Calculated properties

[hybrid DFT (HSE06)] ordered PbSnSe1.5Te0.5 [#47]: calculated HOMO-LUMO energy gap ΔE_HL = 0.065 eV
[DFT (r2SCAN)] CoMo2B2, (100) thin film, thickness: approx. 11 Å: electronic DOS in a window of about ±0.2 eV centered on the Fermi energy = 0.670 states/eV per atom